Simulation summary

Within r2SCAN+rVV10, Ba3Ag4Bi4 (space group Immm) is found to have a 5p orbital population per Ba atom (occupied states) of 6.0, an occupied Ba 5p band center relative to the Fermi level of -13.91 eV, a 4d orbital population per Ag atom (occupied states) of 9.9, an occupied Ag 4d band center relative to the Fermi level of -4.76 eV, a 6s orbital population per Bi atom (occupied states) of 1.8 and an occupied Bi 6s band center relative to the Fermi level of -10.84 eV. Within r²SCAN, Ti2Nb2C3 (space group C2/m) is found to have an absorption cross section per particle volume (C_abs/V) for a small sphere immersed in water, 400 to 700 nm of 14 μm²/μm³ and an absorption cross section per particle volume (C_abs/V) for a small sphere immersed in water, 700 to 1350 nm of 4.9 μm²/μm³. Within HSE06, K3Cd2PdF9 (space group P-3m1) is found to have a theoretical direct band gap of 3.82 eV. Within r²SCAN, Pd7CuAg4 (space group P-3m1) is found to have a zz component of the Cu electric-field-gradient tensor in its principal axis system of -1.74 ×10²¹ V/m², a Cu quadrupolar asymmetry parameter η_Q of 0.00, a magnitude of C_Q(Cu) of 9.24 MHz and a highest pure quadrupole resonance frequency of copper of 4.62 MHz.